Simulation summary

hydroxylated bixbyite In2O3(111) (3.4 bridging OH per nm²) with adsorbed InCl3, coverage 0.56 per nm², intact | ωB97M-V//r2SCAN+rVV10 (remark: not checked against measurements; counts from the monomer, though the vapour can be largely dimers) | Ead (negative values indicate attraction to the surface): -2.74 eV
otherwise clean GaP(001)-2×4 with mixed dimers, reaction CH3* + H* → CH4(g) (recombinative desorption) at the two atoms of one dimer (Ga-CH3 and P-H), 2.36 nm² cell | transition-state theory on rev-vdW-DF2//r2SCAN+rVV10 (remark: r2SCAN+rVV10 missed its lab check on barriers; a higher saddle may lie on the way; the surface rearranged as it relaxed) | log10 of the rate constant in s⁻¹ at 400 °C: 1.8 | log10 of the rate constant in s⁻¹ at 550 °C: 3.9 | log10 of the rate constant in s⁻¹ at 700 °C: 5.3
dissociation of an isolated BH(NH3) molecule into B(NH3) and H⁻ upon capture of a free electron | r2SCAN-D4//ωB97X-D3(BJ) (remark: not checked against measurements; a ground state's spin is unsure) | thermodynamic energy threshold E_thr at 0 K: 3.02 eV
In-Zn-O in the amorphous phase (In:Zn at. ratio 1:1), O atom (bonded to 3 In and 1 Zn; 2.68 Å from the defect) at interstitial H (charge -1; as a hydroxyl; nearest metals In at 2.6 Å, In at 2.6 Å, Zn at 2.7 Å, In at 2.7 Å and Zn at 2.7 Å) | HSE06 on r2SCAN geometries (remark: such values missed their lab check; a learned potential made the glass; the structure isn't a minimum in HSE06; it may ionize in a larger cell; metals trap two of the electrons, and in HSE06 such forms are almost never as stable as charge +1; includes a lasting rearrangement of the glass) | C_Q (e²qQ/h) of ¹⁷O: -2.44 MHz
CH3C(CH3)O adsorbed on the N/Ti-terminated TiN(100) surface | RPBE//rev-vdW-DF2 (remark: the same calculation in rev-vdW-DF2 missed its lab check) | adsorption energy, with more negative values meaning stronger binding: 0.02 eV | formation energy (gas-phase references: CH4, H2O, H2): 3.20 eV
wurtzite GaN with Lu on 16.7% of the cation sites, (0001) film at -3% biaxial strain, one quasi-random Ga40Lu8N48 cell | r2SCAN+rVV10 (remark: the same calculation in HSE06 missed its lab check) | calculated E_gap (counting any defect levels): 2.57 eV
rutile TiO2 (P42/mnm, #136), Gd on the Ti site | DD-RSH-CAM | d_min(Gd–O), q = +1: 2.15 angstrom | displacement of Gd from the lattice site in charge state +1: 0.51 angstrom | d_min(Gd–O), q = -1: 2.17 angstrom | displacement of Gd from the lattice site in charge state -1: 0.23 angstrom
gallium-doped Al0.83Sc0.17N, hexagonal BN-like polymorph with planarity enforced, 33.3% cation-site doping, stress-free, one quasi-random Al24Ga16Sc8N48 cell | LDA (remark: not checked against measurements) | total energy difference with respect to the wurtzite phase: 216.0 meV per formula unit
gas-phase reaction Ti(NMe2)4 + H2O → Ti(NMe2)3(OH) + HNMe2 | ωB97M(2)//PBE0-D3(BJ) (remark: not checked against measurements) | enthalpy of reaction at 298 K: -49.3 kJ/mol
gas-phase reaction AlH2I → AlH2 + I | ωB97M-V//PBE0-D3(BJ) (remark: not checked against measurements) | bond dissociation enthalpy, ΔH_298: 348.7 kJ/mol | ΔG (298 K, 1 bar): 313 kJ/mol | ΔG (500 K, 1 bar): 288 kJ/mol | ΔG (700 K, 1 bar): 264 kJ/mol
a free-standing (101) film of 8 cation layers cut from polar orthorhombic (Pca21) HfO2, polar axis c, with 3 HF taken up on each face per 36 Å² cell | r2SCAN+rVV10 (remark: not checked against measurements; includes the effect of the field from its faces' net charge; it may have no barrier to the lower form; only metastable) | slab energy in excess of the bulk crystal and free HF at 0 K, divided by the total area of both surfaces: -0.405 J m-2 | formation energy relative to monoclinic P21/c bulk and gas-phase HF at 0 K: -70.2 meV per cation | mean HF uptake energy per molecule, relative to the adsorbate-free film (negative if downhill): -2.101 eV | excess energy over the most stable geometry identified for the same slab: 71 meV per cation
Ru(0001) carrying one adatom, reaction Ru* + CO(g) → Ru(CO)* at the added Ru atom (originally bonded to 3 Ru), 1.57 nm² cell | rev-vdW-DF2//r2SCAN+rVV10 (remark: not checked against measurements; its electronic state is in doubt) | reaction energy for uptake of the ligand: -1.85 eV
Ir1 La4 Mg1 (F-43m, #216), r2SCAN structure | LAK + Boltzmann transport with a constant mean free path (remark: the same calculation in r2SCAN missed its lab check) | apparent carrier conc. n_Hall at 295 K (from magnitude of avg. RH): 3.73 ×10²² cm⁻³ | ratio of Hall mobility to mean free path (in nm) at 295 K: 0.379 cm²/Vs
amorphous In-Ga-Zn-O (In:Ga:Zn = 1:2:1), O atom (bonded to 1 In and 3 Ga; to 1 In and 2 Ga without the defect; 2.52 Å from the defect) at an O vacancy holding two H (charge 0; as two H on metals; the missing O was bonded to 1 Ga and 3 Zn; nearest metals Zn at 1.7 Å, Zn at 1.9 Å, Zn at 1.9 Å, Ga at 2.4 Å and In at 3.5 Å) | LAK on r2SCAN geometries (remark: such values missed their lab check; a learned potential made the glass; includes a lasting rearrangement of the glass) | C_Q (e²qQ/h) of ¹⁷O: 3.29 MHz
W (Im-3m, #229), S at a vacancy trap site, S next to 9 W, including the vacancy's formation, S taken from H2S with release of H2 | r2SCAN (remark: not checked against measurements) | heat of solution without zero-point correction: 2.88 eV | dissolution energy including zero-point vibrational energy: 2.77 eV
InGaZnO4 in the amorphous state, Zn atom (bonded to 4 O; to 5 O without the defect; 3.50 Å from the defect) at an O vacancy holding one H (charge -1; as H on metal; the missing O was bonded to 1 In, 2 Ga and 1 Zn; nearest metals Zn at 1.8 Å, Ga at 2.2 Å, Ga at 2.4 Å, In at 2.5 Å and Ga at 2.9 Å) | r2SCAN (remark: not checked against measurements; a learned potential made the glass; it may ionize in a larger cell; metals trap two of the electrons, and in HSE06 such forms are almost never as stable as charge +1; includes a lasting rearrangement of the glass; without the cell's charged background, about 0.2 eV higher per unit of positive charge; with the core hole its sign may differ) | initial-state zinc 1s core-electron binding energy minus its mean value in the film without defects: -0.13 eV | initial-state contribution to the Zn 1s binding energy shift, referenced to the same atom with no defect present: -0.02 eV
Al1 Ni1 (Pm-3m, #221), 0.2 at.% excess Al | RPBE + dilute-defect thermodynamics (remark: the same calculation in r2SCAN missed its lab check on diffusion in compounds) | Q_eff (E_f + Em) for diffusion via Al vacancies at 300 °C: 3.46 eV | Q_eff (E_f + Em) for diffusion via Ni vacancies at 300 °C: 2.42 eV | effective activation energy for diffusion via the Al antisite-vacancy pair at 300 °C (formation + migration): 2.78 eV | effective activation energy for diffusion via the Ni antisite-vacancy pair at 300 °C (formation + migration): 5.27 eV | effective activation energy for diffusion via the Ni interstitial at 300 °C (formation + migration): 4.41 eV
outward diffusion of H at the Rh(111) surface, 1.8 H atoms/nm², from its most stable site up to 2.15 Å deep to that on the surface, no tunneling | r2SCAN+rVV10 + harmonic transition-state theory on rescaled rev-vdW-DF2 geometries and vibrations (remark: the slab may have a lower magnetic state) | decadic logarithm of the 200 °C rate coefficient in s⁻¹: 12.5 | decadic logarithm of the 300 °C rate coefficient in s⁻¹: 12.6 | decadic logarithm of the 400 °C rate coefficient in s⁻¹: 12.6
amorphous In-Ga oxide (In:Ga = 3:1), In atom (bonded to 6 O at 2.07 to 2.60 Å), defect-free, quenched sample 3 | r2SCAN (remark: such values missed their lab check, which had only other elements; a learned potential made the glass) | quadrupole coupling constant C_Q of ¹¹⁵In: 233 MHz | EFG tensor asymmetry: 0.41
a-Si3N4 surface bearing 4.3 NH2 groups and 4.3 NH groups per nm², reaction N-H* + SiH2(NEt2)2 → N-SiH(NEt2)2* + H2 (SiH2(NEt2)2 = bis(diethylamino)silane), 2.33 nm² cell | r2SCAN+rVV10 (remark: this method missed its lab check on barriers; its edge-sharing tetrahedra may be unusually reactive; one patch of a glass that a learned potential made; the slab has a lower form) | activation barrier from the adsorbed state: 1.48 eV | saddle-point energy relative to the isolated reactants: 0.57 eV
a free-standing (011) film of 7 cation layers cut from polar orthorhombic (Pca21) Hf0.5Zr0.5O2, polar axis c, Hf and Zr in alternate planes, bare | one-shot HSE06 on r2SCAN+rVV10 orbitals and geometries (remark: this method missed its lab check; it may have no barrier to the lower form; only metastable; the k-mesh can miss a band edge) | ionisation potential from the bulk valence band maximum at the positively polarised face: 6.22 eV | bulk-based ionization potential (IP) of the negative polar face: 8.04 eV
gaseous SiHBrI, name: bromoiodosilyl radical | ωB97M-V//ωB97X-D3(BJ) | change in cation energy upon geometry optimization from the neutral structure: -0.97 eV | anion energy change on optimisation from the neutral molecule's geometry: -0.90 eV
the reaction SiH3SiH2* → SiH3* + SiH2* on C49-TiSi2(021) | non-spin-polarized r2SCAN+rVV10//rev-vdW-DF2 (remark: the same calculation in rev-vdW-DF2 missed its lab check; these minima needn't be the lowest) | forward reaction barrier relative to the local minimum directly before the TS: -0.003 eV | Ea,rev from the local minimum directly following the TS: 0.421 eV
orthorhombic-phase (100) HfO2 on top of a-Al2O3, Al atom (bonded to 6 O at 1.88 to 2.15 Å; 4.5 Å into the amorphous Al2O3 from the interface) in a stack | r2SCAN ΔSCF on HSE06 geometries (remark: atoms' shifts narrowly missed their lab check; one small model of the interface; the frozen core made Al's shifts 12% off in test molecules) | Al 2p binding energy shift relative to the average inside the amorphous Al2O3: 0.51 eV